Compound & Space group & System & observed & Method & Calculated VBM–CBM gap [eV] \\
\hline
Ni$_2$GeSi (010) surface & #26 & 16.9 Å thin film & - & GGA-PBE & 0.00 \\
InAlN$_2$ & #122 & - & Al0.5In0.5N (alloy, wurtzite, P63mc): optical gap 2.56 eV (film, sputtered on sapphire, degenerate n-type 10^20-10^21 cm-3, Burstein-Moss shifted) & rev-vdW-DF2 & 1.44 \\